Simulation summary

* CaInCr2O8 (space group I-4m2): r²SCAN+U indium 5s occupation number per atom 0.6, VBM-referenced center of mass of the occupied In 5s partial DOS -5.96 eV, indium 5p occupation number per atom 0.7, VBM-referenced center of mass of the occupied In 5p partial DOS -5.58 eV, chromium 3d occupation number per atom 3.9, VBM-referenced center of mass of the occupied Cr 3d partial DOS -5.33 eV
* YIn2Al (space group P4/mmm): r2SCAN meta-GGA yttrium 4d occupation number per atom 2.5, occupied Y 4d band center relative to the Fermi level -2.33 eV, indium 5s occupation number per atom 1.1, occupied In 5s band center relative to the Fermi level -5.84 eV, indium 5p occupation number per atom 2.0, occupied In 5p band center relative to the Fermi level -3.30 eV
* Ag2Ta3TeS6 (space group Amm2): r2SCAN meta-GGA silver 4d occupation number per atom 9.9, occupied Ag 4d band center relative to the Fermi level -3.89 eV, tantalum 5d occupation number per atom 4.0, tellurium 5s occupation number per atom 1.9, occupied Te 5s band center relative to the Fermi level -10.99 eV, tellurium 5p occupation number per atom 4.2
* BaSr2CaCu (space group P4/mmm): r2SCAN meta-GGA barium 5p occupation number per atom 6.0, occupied Ba 5p band center relative to the Fermi level -14.79 eV, copper 3d occupation number per atom 9.9, occupied Cu 3d band center relative to the Fermi level -3.02 eV
* DyPdBi (space group F-43m): r2SCAN meta-GGA dysprosium 5d occupation number per atom 2.0, VBM-referenced center of mass of the occupied Dy 5d partial DOS -2.88 eV, palladium 4d occupation number per atom 9.3, VBM-referenced center of mass of the occupied Pd 4d partial DOS -3.84 eV, bismuth 6s occupation number per atom 1.6, VBM-referenced center of mass of the occupied Bi 6s partial DOS -11.65 eV
* KRhF6 (space group R-3): r2SCAN meta-GGA potassium 3p occupation number per atom 6.0, VBM-referenced center of mass of the occupied K 3p partial DOS -10.50 eV, rhodium 4d occupation number per atom 6.3, VBM-referenced center of mass of the occupied Rh 4d partial DOS -4.69 eV, fluorine 2p occupation number per atom 5.5, VBM-referenced center of mass of the occupied F 2p partial DOS -3.28 eV
* GaTi4N3 (space group P63/mmc): r2SCAN meta-GGA nitrogen 2p occupation number per atom 4.2, occupied N 2p band center relative to the Fermi level -5.62 eV
* CaPdZnGa2 (space group I-4m2): r2SCAN meta-GGA palladium 4d occupation number per atom 9.4, occupied Pd 4d band center relative to the Fermi level -3.29 eV, zinc 3d occupation number per atom 9.9, occupied Zn 3d band center relative to the Fermi level -7.52 eV, gallium 4s occupation number per atom 1.4, occupied Ga 4s band center relative to the Fermi level -6.62 eV
* CuAu8Sn2 (space group Immm): r2SCAN meta-GGA copper 3d occupation number per atom 9.8, occupied Cu 3d band center relative to the Fermi level -2.42 eV, gold 5d occupation number per atom 9.7, occupied Au 5d band center relative to the Fermi level -4.54 eV, tin 5s occupation number per atom 1.7, occupied Sn 5s band center relative to the Fermi level -7.16 eV
* Rb2(SH)Br (space group P21/m): r²SCAN+rVV10 rubidium 4p occupation number per atom 6.0, VBM-referenced center of mass of the occupied Rb 4p partial DOS -9.61 eV, hydrogen 1s occupation number per atom 0.9, VBM-referenced center of mass of the occupied H 1s partial DOS -7.37 eV, sulfur 3p occupation number per atom 5.0, VBM-referenced center of mass of the occupied S 3p partial DOS -0.92 eV
* Ca3Nd2UN6 (space group C2/m): r2SCAN meta-GGA neodymium 5d occupation number per atom 1.6, VBM-referenced center of mass of the occupied Nd 5d partial DOS -1.70 eV, uranium 6d occupation number per atom 2.0, VBM-referenced center of mass of the occupied U 6d partial DOS -2.24 eV, uranium 5f occupation number per atom 2.6, VBM-referenced center of mass of the occupied U 5f partial DOS -0.99 eV
* TaPt9Cu2 (space group P4/mmm): r2SCAN meta-GGA tantalum 5d occupation number per atom 3.8, occupied Ta 5d band center relative to the Fermi level -4.14 eV, platinum 5d occupation number per atom 8.9, occupied Pt 5d band center relative to the Fermi level -3.62 eV, copper 3d occupation number per atom 9.7, occupied Cu 3d band center relative to the Fermi level -2.16 eV
* Rb2PtI4Cl2 (space group C2/m): r²SCAN+rVV10 rubidium 4p occupation number per atom 6.0, VBM-referenced center of mass of the occupied Rb 4p partial DOS -10.03 eV, platinum 5d occupation number per atom 8.4, VBM-referenced center of mass of the occupied Pt 5d partial DOS -3.79 eV, iodine 5p occupation number per atom 5.3, VBM-referenced center of mass of the occupied I 5p partial DOS -1.69 eV
* Rh2NbSn (space group I4/mmm): r2SCAN meta-GGA rhodium 4d occupation number per atom 8.4, occupied Rh 4d band center relative to the Fermi level -3.17 eV, niobium 4d occupation number per atom 4.1, occupied Nb 4d band center relative to the Fermi level -3.23 eV, tin 5s occupation number per atom 1.2, occupied Sn 5s band center relative to the Fermi level -9.11 eV
* K3La(PO4)2 (space group P21/m): r2SCAN meta-GGA potassium 3p occupation number per atom 6.0, VBM-referenced center of mass of the occupied K 3p partial DOS -11.49 eV, lanthanum 5d occupation number per atom 1.1, VBM-referenced center of mass of the occupied La 5d partial DOS -3.31 eV, lanthanum 4f occupation number per atom 0.2, VBM-referenced center of mass of the occupied La 4f partial DOS -2.07 eV
* Am2Zr7O16 (space group R-3): r2SCAN meta-GGA oxygen 2p occupation number per atom 4.9, VBM-referenced center of mass of the occupied O 2p partial DOS -6.12 eV
* NbAuGa (space group P21/m): r2SCAN meta-GGA niobium 4d occupation number per atom 4.3, occupied Nb 4d band center relative to the Fermi level -1.99 eV, gold 5d occupation number per atom 9.6, occupied Au 5d band center relative to the Fermi level -4.98 eV, gallium 4s occupation number per atom 1.1, occupied Ga 4s band center relative to the Fermi level -6.95 eV
* Ga5Sn (space group Cmmm): r2SCAN meta-GGA tin 5p occupation number per atom 2.2, occupied Sn 5p band center relative to the Fermi level -3.70 eV
* Ag3Au5 (space group P-1): r2SCAN meta-GGA silver 4d occupation number per atom 9.9, occupied Ag 4d band center relative to the Fermi level -4.59 eV, gold 5d occupation number per atom 9.8, occupied Au 5d band center relative to the Fermi level -4.25 eV
* Pd9Ag2Sb (space group P4/mmm): r2SCAN meta-GGA antimony 5p occupation number per atom 3.0, occupied Sb 5p band center relative to the Fermi level -4.99 eV
* Pd4Pt5Cu2 (space group C2/m): r2SCAN meta-GGA palladium 4d occupation number per atom 9.3, occupied Pd 4d band center relative to the Fermi level -2.74 eV, platinum 5d occupation number per atom 9.0, occupied Pt 5d band center relative to the Fermi level -3.22 eV, copper 3d occupation number per atom 9.8, occupied Cu 3d band center relative to the Fermi level -2.11 eV
* Na2HoBiS4 (space group P2/m): r2SCAN meta-GGA holmium 5d occupation number per atom 1.8, bismuth 6s occupation number per atom 2.0, VBM-referenced center of mass of the occupied Bi 6s partial DOS -9.58 eV, bismuth 6p occupation number per atom 2.1, sulfur 3p occupation number per atom 4.9, VBM-referenced center of mass of the occupied S 3p partial DOS -1.94 eV
* NaH2AsO4·H2O (space group P212121): r2SCAN meta-GGA oxygen 2p occupation number per atom 5.0, VBM-referenced center of mass of the occupied O 2p partial DOS -2.24 eV
* Zn2Sn (space group Cmcm): r2SCAN meta-GGA zinc 3d occupation number per atom 10, occupied Zn 3d band center relative to the Fermi level -7.83 eV, tin 5s occupation number per atom 1.8, occupied Sn 5s band center relative to the Fermi level -7.10 eV, tin 5p occupation number per atom 3.2, occupied Sn 5p band center relative to the Fermi level -3.48 eV
* Hg2CdSe2S (space group Cmc21): r²SCAN+rVV10 sulfur 3p occupation number per atom 5.1, VBM-referenced center of mass of the occupied S 3p partial DOS -2.66 eV
* CaGa2Br8 (space group C2/m): r²SCAN+rVV10 gallium 4s occupation number per atom 0.9, VBM-referenced center of mass of the occupied Ga 4s partial DOS -7.00 eV, gallium 4p occupation number per atom 1.6, bromine 4p occupation number per atom 5.4, VBM-referenced center of mass of the occupied Br 4p partial DOS -1.37 eV
* Hf2TcIr (space group Fm-3m): r2SCAN meta-GGA hafnium 5d occupation number per atom 2.9, occupied Hf 5d band center relative to the Fermi level -3.26 eV, technetium 4d occupation number per atom 6.3, occupied Tc 4d band center relative to the Fermi level -2.39 eV, iridium 5d occupation number per atom 7.8, occupied Ir 5d band center relative to the Fermi level -3.92 eV
* Hf3Zr2Ga3 (space group P63/mcm): r2SCAN meta-GGA gallium 4p occupation number per atom 2.5, occupied Ga 4p band center relative to the Fermi level -2.00 eV
* Li2NpPuF8 (space group I-4): r²SCAN+U neptunium 6d occupation number per atom 0.9, VBM-referenced center of mass of the occupied Np 6d partial DOS -6.54 eV, neptunium 5f occupation number per atom 4.2, VBM-referenced center of mass of the occupied Np 5f partial DOS -0.12 eV, plutonium 6d occupation number per atom 0.9, VBM-referenced center of mass of the occupied Pu 6d partial DOS -6.55 eV
* Li4Ni3Co3Sn2O16 (space group Cm): r²SCAN+U nickel 3d occupation number per atom 8.0, VBM-referenced center of mass of the occupied Ni 3d partial DOS -3.76 eV, cobalt 3d occupation number per atom 7.1, VBM-referenced center of mass of the occupied Co 3d partial DOS -2.76 eV, tin 5s occupation number per atom 0.6, VBM-referenced center of mass of the occupied Sn 5s partial DOS -6.88 eV
* La5Co2Ag (space group I4/mcm): r2SCAN meta-GGA lanthanum 5d occupation number per atom 2.3, occupied La 5d band center relative to the Fermi level -1.52 eV, lanthanum 4f occupation number per atom 0.2, occupied La 4f band center relative to the Fermi level -1.12 eV, cobalt 3d occupation number per atom 7.8, occupied Co 3d band center relative to the Fermi level -1.71 eV
* ZrAg2Zn3 (space group P4/mmm): r2SCAN meta-GGA zirconium 4d occupation number per atom 3.6, occupied Zr 4d band center relative to the Fermi level -1.60 eV, silver 4d occupation number per atom 9.9, occupied Ag 4d band center relative to the Fermi level -5.33 eV, zinc 3d occupation number per atom 10, occupied Zn 3d band center relative to the Fermi level -7.55 eV